Computed values

HF-assisted hydrolysis of the Si–Si bond in the silicon cluster model Si(OH)3-SiH3 in aqueous solution, explicit solvation by 3 further H2O, 1 mol dm⁻³ etchant, by an associative mechanism
functional: B3LYP-D4/C-PCM
remark: this method missed its lab check
ΔG at 25 °C from the lower to the upper of the two points defining the ωB97M-V barrier: 115.4 kJ mol⁻¹

ordered Ga0.125Al0.875N (space group Cm, #8), In_Al, chemically ordered alloy, 2a site, 4 N neighbors, mean bond length 1.90 Å, elemental reservoirs
functional: DFT-HSE06
remark: not checked against measurements
defect formation energy at mid-gap: 3.69 eV
favored charge state for the Fermi level at the gap center: 0.00 e
E_form at the VBM (q = 0): 3.69 eV